Simulation summary

With DFT-HSE06, we obtain for a (100)-oriented surface of Ag3In (Pmmn) (9.4-Å-thick slab) an average DOS within approximately ±0.2 eV of the Fermi level of 0.281 states/eV per atom.
Calculations on a neutral cobalt-on-titanium antisite defect (Co_Ti) (12-fold site) in CoSe2Ti6 (P31m) (pure-element reservoirs, 27-atom supercell) with DFT-PBEsol yield a defect formation enthalpy ΔHf of 0.96 eV.
With vdW-DF-C09, we obtain for the (11-20) surface of Mg4CdTe5 (R3m) (4.6 Å film) an electron affinity (EA) of 2.95 eV.
With DFT-PBEsol, we obtain for CaCu2P2Sr (P-3m1) a mean atomic volume of 18.9 A^3/atom.
With BEEF-vdW, we obtain for In3Ni2 (P-3m1) an average DOS within approximately ±0.4 eV of the Fermi level of 0.346 states/eV per atom.
With r2SCAN+D3(BJ), we obtain for a sheet of HfS2Se2Ti (Pm) (number of layers: 2) a cleavage energy Ecl of 0.39 J/m².
With DFT (LDA), we obtain for a (010)-oriented surface of Al2BiO8Sb (Cmmm) (9.8-Å-thick slab) a calculated Eg (direct) of 0.528 eV.
Calculations on carbon-site nitrogen (N_C) (next to 1 Si and 3 Ti) in C4MoSiTi2 (P3m1) (1 out of 16) with DFT-PBEsol yield an average DOS within approximately ±0.4 eV of the Fermi level of 0.357 states/eV per atom.